According to r2SCAN+rVV10, Al(111) + 1.2 I/nm² (adsorbed on the bare surface) (0.83 nm² cell) (remark: from a provisional projection) has a mean I-Al ICOHP for added I bonded to 2 Al of -2.28 eV and an average covalent bond order ICOBI between I and Al for newly added I bonded to 2 Al of 0.40.